Calculations on monoclinic Li5CuO4 (space group P2/c, #13) (NSP calculation) with r²SCAN yield an average volume per atom of 8.7 Å³ per atom.

Calculations on YHgF3 (space group Pm-3m) with GGA-PBE yield a net magnetization of 0.00 Bohr magnetons per atom.

Calculations on orthorhombic VSiB (space group Cmcm, #63) with r²SCAN yield a compression modulus of 239 GPa.

With r2SCAN+rVV10, we obtain for orthorhombic tantalum oxytrifluoride (space group Immm, #71) a compression modulus of 86 GPa.

With HSE, we obtain for trigonal CsAu3S2 (space group P-3m1, #164) a calculated E_g^dir of 3.43 eV, a volumetric mass density of 6.59 g/cc and an energy relative to competing phases of -44 meV per atom.

Calculations on Li6AcSb3 (space group R-3m) with r2SCAN+D4 yield a net magnetization of 0.00 Bohr magnetons per atom.

With r²SCAN, we obtain for monoclinic Sr2BN2I (space group P2_1/m, #11) a volumetric mass density of 3.91 g/cc, an energy relative to competing phases of -17 meV per atom and a cohesive energy of the solid of 4.93 eV atom⁻¹. Experimentally, Sr2BN2I (monoclinic) has a density of 3.936 g/cm³ (calculated from X-ray cell).

Calculations on triclinic Mg3Si2S7 (space group P1, #1) with HSEsol yield an average volume per atom of 22.3 Å³ per atom.

With r2SCAN+U+rVV10, we obtain for trigonal FeHfCl6 (space group P-31c, #163) (remark: the magnetic order is undecided) a maximum on-site magnetic moment of 3.61 μB, a magnetization of 0.00 T and an energy by which FM order is favored over the best competing order of 0.0 meV per magnetic atom.

Calculations on orthorhombic AsTeS (space group Pba2, #32) with r2SCAN+D4 yield a net magnetization of 0.00 Bohr magnetons per atom.

Calculations on orthorhombic perovskite iron(II) titanate with r2SCAN+U yield a rigidity modulus of 96 GPa and an elastic modulus of 251 GPa.

With PBE0, we obtain for cubic Ba2NiPoO6 (space group Fm-3m, #225) an E_form of -1.81 eV atom⁻¹.

With r²SCAN, we obtain for Hf3Zr5N (space group P3m1) a net magnetization of 0.00 Bohr magnetons per atom.

With GGA-PBE, we obtain for hexagonal CrV3N4 (space group P-6m2, #187) a volumetric mass density of 6.41 g/cc, an energy relative to competing phases of -10 meV per atom, a cohesive energy of the solid of 6.18 eV atom⁻¹ and a density of states at the Fermi energy of 0.44 per eV per atom.

With HSE, we obtain for monoclinic Cr2VSe4 (space group C2/m, #12) a calculated E_g^dir of 1.41 eV.

Calculations on monoclinic NaScTi2O6 (space group P2_1/m, #11) with r²SCAN yield an average volume per atom of 10.4 Å³ per atom.